Simulation summary

* zinc-blende SiC, substitutional Ag on the Si site, 3C polytype, charge +1, spin 1, about C3v symmetry, nucleus: Ag with 4 C at 2.13 to 2.14 Å, part of the defect, 2.13 Å from the atom with the most spin: PBEsol on HSE06 geometries (remark: transition-metal guests' couplings missed their lab check; the orbital term is left out, and may be large) axial ¹⁰⁷Ag hyperfine coupling b (A∥ = a + 2b) 9.75 MHz